DFT results

r2SCAN+rVV10 gives ordered Ga0.125Al0.875P [F-43m] a net magnetic moment of 0.00 μB per atom. r2SCAN+rVV10 gives BaGa2As2 [P21/c] a net magnetic moment of 0.00 μB per atom. DFT (r2SCAN) predicts that Ca2MgPt3 [R-3m] has a net magnetic moment of 0.00 μB per atom. DFT (PBEsol) predicts that hexagonal yttrium disilicide has a net magnetic moment of 0.00 μB per atom. DFT (r2SCAN) gives YTh3N [Pm-3m] a net magnetic moment of 0.00 μB per atom. r2SCANh predicts that Mg16RhSn15O48 [R3] (remark: the magnetic order is undecided) has a net magnetic moment of 0.01 μB per atom. DFT (r2SCAN) gives Tb3Pt4Si4 [Immm] (remark: 4f moments left out) a net magnetic moment of 0.00 μB per atom. r2SCAN+rVV10 gives ordered Cs0.25K0.75 [P6_3/mmc] (remark: the magnetic order is undecided) a net magnetic moment of 0.12 μB per atom. DFT (r2SCAN) gives potassium hexafluorohafnate [Fm-3m] a net magnetic moment of 0.00 μB per atom. DFT (r2SCAN) predicts that bismuth iridate [Fd-3m] has a net magnetic moment of 0.00 μB per atom. DFT (r2SCAN) predicts that Li2PtSb [F-43m] has a net magnetic moment of 0.00 μB per atom. r2SCAN+rVV10 gives Bi4As3Te [Pm] a net magnetic moment of 0.00 μB per atom. DFT (r2SCAN) predicts that cesium ferrate [Pnma] (remark: the magnetic order is undecided) has a net magnetic moment of 0.00 μB per atom. DFT (r2SCAN) gives ScV6Ge6 [P6/mmm] a net magnetic moment of 0.00 μB per atom. r2SCAN+rVV10 gives MnTi7S24 [P1] (remark: the magnetic order is undecided) a net magnetic moment of 0.09 μB per atom. r2SCAN+D4 predicts that YAl7C32N16H32Br24 [C2] has a net magnetic moment of 0.00 μB per atom. PBE0 gives LiCa7Zr8(BO3)16 [P1] (remark: the magnetic order is undecided) a net magnetic moment of 0.01 μB per atom. DFT (r2SCAN) predicts that La2(CN2)3 [R-3c] has a net magnetic moment of 0.00 μB per atom. DFT (r2SCAN) predicts that Na6TlSr18Ru5O36 [P-3] (remark: the magnetic order is undecided) has a net magnetic moment of 0.07 μB per atom. DFT (PBEsol) gives quadruple perovskite calcium copper ruthenate a net magnetic moment of 0.00 μB per atom. DFT (r2SCAN) predicts that YHfZr2N4 [R3m] has a net magnetic moment of 0.00 μB per atom. DFT (r2SCAN) gives LaIr6Si4 [P-6m2] a net magnetic moment of 0.00 μB per atom. hybrid DFT (HSE06) gives La4Ga6O15 [Ima2] a net magnetic moment of 0.00 μB per atom. r2SCANh gives MnIn15Sb8P8 [C2] a net magnetic moment of 0.12 μB per atom.